DFT results

NbMoS4 in R3m, +3% shear strain between [11-20] and [1-100] by r2SCAN+D3(BJ) → calculated bandgap 0.00 eV
ZrPdNiAl in P6̄m2 by HSE06 hybrid DFT → calculated bandgap 0.00 eV
BiAsTe₃ in R3m by r2SCAN+rVV10 → calculated bandgap 0.50 eV
Ba₂SnBi₅ in I4mm, same cell size and shape as Ba₂AlBi₅ by HISS → calculated bandgap 0.00 eV
α-Li₃N, biaxially strained by -2.4% in the (0001) plane by PBE0 → calculated bandgap 2.72 eV; vs experimental value: unstrained Li3N (P6/mmm): band gap 2.2 eV (300 K)
ScGe₂SbTe₅ in P3m1, biaxially strained by -2% in the (0001) plane by HSE06 hybrid DFT → calculated bandgap 0.64 eV
Ga5AlSb3As3 in P3m1 by HSE06 hybrid DFT → calculated bandgap 0.25 eV
HfPt₂S₂Se₄ in P3m1, biaxially strained by -0.8% in the (0001) plane by sX-LDA → calculated bandgap 0.44 eV
Mg₂CuInSe₄ in P1, Cm configuration, 46% heteroatomic pairs by TASK → calculated bandgap 0.57 eV
La₂Al₂Pb₃Ge in P3m1, ε_[112̄0] = +1.6%, uniaxial by DFT-LDA → calculated bandgap 0.00 eV
Al₇P₂AsSb₄ in R3m by HLE17 → calculated bandgap 0.84 eV
Mg₂CdSn₂S₅ in R3m by r2SCAN meta-GGA → calculated bandgap 0.55 eV
Ta₅WMn₄ in P4/mmm, P = 12 GPa by DFT (PBEsol) → calculated bandgap 0.00 eV
NaBaCoH₆ in F4̄3m by vdW-DF2 → calculated bandgap 1.93 eV
V₂MoO₈ in Cmm2, biaxially strained by +1% in the (010) plane by evGW0@PBEsol → calculated bandgap 2.51 eV
C12H8AgN5O3 in C2 by HSE06+D3 → calculated bandgap 3.35 eV